* lanthanum oxyorthosilicate (#15), F atom occupying an O lattice site, site 4e at 0 0.25 0.25, in the growth that favours it most: r2SCAN with HSE06 band edges formation energy with the Fermi level at midgap -0.79 eV
* MgCdTe2 (P3m1), interstitial H: r2SCAN+rVV10 with HSE06 band edges (1+/1-) defect level above the top of the valence band 1.12 eV, (1+/1-) defect level below the bottom of the conduction band 1.11 eV
* ScSbTe3(001) surface (#62), Te-terminated, with Sb beneath: r2SCAN+rVV10 out-of-plane displacement of outer tellurium atoms (positive away from the slab centre) 0.06 angstrom
* SbAs3Se6 (P21/m), Sn on Sb's site: r2SCAN+rVV10 with HSE06 band edges acceptor ionization energy (0/1-) 0.00 eV, (0/1-) defect level below the bottom of the conduction band 0.94 eV
* Ca2SiSe4 (Pnma), interstitial Ca: HSE06 hybrid DFT (remark: further charges may be stable) (2+/0) defect level above the top of the valence band 2.56 eV, (2+/0) defect level below the bottom of the conduction band 0.90 eV
* Tl3Cu3Ta2S8 (#5), vacant Ta site, in the growth that favours it most: r2SCAN+rVV10 with HSE06 band edges (remark: further charges may be stable) formation energy at the VBM for charge state -4 7.71 eV, formation energy at the VBM for charge state -5 9.60 eV
* molybdenum dinitride (#187): r2SCAN meta-GGA dNN(N–N) 1.39 angstrom, first-neighbor distance r(Mo–N) 2.09 angstrom
* Zr2Si0.75Rh0.25 (I4/mcm), random alloy: r2SCAN meta-GGA atomic volume 19.5 Å3/atom